Computed values

SrCaNi2C2 (Fmmm) by revTPSS (remark: doubtful: it includes the strain energy of another functional's geometry) → alloy formation enthalpy from the P42/mmc parent compounds CaNiC and SrNiC 10.40 meV per atom